{"formula": "transition state for diffusion of B into the Al-terminated γ-TiAl(110) surface", "case": "indices of the four-atom cell, 1.5 B atoms/nm², between its most stable site on the surface and that up to 2.15 Å deep", "xc": "rev-vdW-DF2", "lower of the two B vibrational frequencies perpendicular to the path (host atoms fixed) [cm-1]": 457, "B vibrational frequency (higher of two transverse modes, frozen lattice) [cm-1]": 750}